First-principles data

Calculations on Ti5Mn3Ge4 (space group C2/m) with PET-OMat-S (machine-learned potential) yield a formation energy of -0.53 eV per atom.
Calculations on copper aluminum sulfide (space group Pm, #6) (at p = 0.5 GPa) with HSE06+D3(BJ) yield a theoretical E_gap of 2.52 eV. When CuAlS2 (chalcopyrite) at ambient pressure is measured, the band gap is 3.5 eV (approximate).
With r2SCAN, we obtain for scandium(III) oxide (space group C2/m, #12) a mean first-shell distance at the Sc site of 2.103 angstrom.
Calculations on delafossite PdCoO₂ with PBEsol yield a Debye characteristic temperature from elastic data of 513.0 K. Measurements on it find a Debye temperature of 310 K (along c, from out-of-plane resistivity).
With PBEsol, we obtain for BaAu₂SnS₂Se₂ (space group C2, #5) a harmonic average of the effective mass of holes over crystal directions of 0.462 mₑ.
With r2SCAN, we obtain for β-boric oxide a formation energy of -2.53 eV per atom. As measured, B2O3 (hexagonal, P3121) has a formation enthalpy of -1272.8 kJ/mol (298 K).
Calculations on ilmenite cadmium metastannate (space group R-3, #148) (biaxial ε_∥ = +2.4%, (10-10) plane) with r2SCAN yield a static dielectric constant κ of 12.6.
Calculations on YAuLi (space group Cm) with HISS yield a theoretical E_gap of 0.00 eV.